DFT results

Q: What does rev-vdW-DF2 give for the reaction MoO2(acac)2* + O* → MoO2(CH3C(O)CHC(CH2)O)(acac)* + OH* on Mo(321) (acac: acetylacetonate) (remark: this method missed its lab check; the barrier may be far too high, as the path may not begin at the reactant's lowest pose)?
A: The activation barrier from the separately adsorbed reactants is 1.50 eV.

Task: estimate the harmonic transition-state theory on RPBE//rev-vdW-DF2 result for the elementary step HF* → F* + H* on the Si-terminated Mo3Si(110) surface bearing 17.7 pre-adsorbed F per nm² (A = 1.35 nm²) (remark: the surface itself rearranges; the layer rearranges into a higher form than its reference, and a lower one may exist; the barrier may be too high, as the path starts above the reactants' lowest state).
Answer: log10 of the backward rate constant in s⁻¹ (300 °C, per site at unit coverages) -1.6